DFT results

| crystal | case | functional | remark | log10 of the desorption rate constant in s⁻¹ at 200 °C | log10 of the desorption rate constant in s⁻¹ at 300 °C | log10 of the desorption rate constant in s⁻¹ at 400 °C |
|---|---|---|---|---|---|---|
| cyclo[CH2CH2CH2CHCH] adsorbed on Al/Ir-terminated IrAl(110) | - | detailed balance with unit sticking on optB88-vdW//rev-vdW-DF2 | the same calculation in rev-vdW-DF2 missed its lab check on binding energies | 4.5 | 6.8 | 8.4 |
| Zn(C$_2$H$_5$)(hfac)/Cu(111) | hfac: hexafluoroacetylacetonate | detailed balance with unit sticking on r2SCAN+rVV10//rev-vdW-DF2 | the same calculation in rev-vdW-DF2 missed its lab check on binding energies | 1.3 | 4.2 | 6.1 |
| Rh(acac)(CO)2 adsorbed on Si-terminated MnP-type RhSi(011) (axes b < a < c) | acac: acetylacetonate | detailed balance with unit sticking on optB88-vdW//rev-vdW-DF2 | the same calculation in rev-vdW-DF2 missed its lab check on binding energies | -12.4 | -7.0 | -3.3 |
| chd adsorbed on Si-terminated tetragonal WSi2(112) | chd: 1,3-cyclohexadiene | detailed balance with unit sticking on RPBE//rev-vdW-DF2 | the same calculation in rev-vdW-DF2 missed its lab check on binding energies | 8.7 | 10.4 | 11.5 |